{"formula": "2D Ga2O3 monolayer of the α-In2Se3 structure type", "case": "whole-layer polarization reversal at constant lattice, at s = 0 the fourfold-coordinated metal lies below and the sixfold above, s the path length counting all atoms", "xc": "r2SCAN+rVV10", "remark": "not checked against measurements", "height of the middle anion above the metals' mean at s = 1.87 Å [Å]": 0.00}